Computed values

compound, system, method, remark, Si–N_mol distance at the attacked Si [Å]
silicon-rich amorphous SiN:H containing 13 at.% hydrogen (modeled as Si52N56H16), "reaction Si-H + NH3 → Si-NH2 + H2 of one molecule with one Si-H bond, at one 1.48 Å bond picked for a low transition state, with the attacked Si bonded to 1 H and 3 N, and the leaving H to 1 Si, in the product", r2SCAN+rVV10, the glass is a bond-switching model, 1.71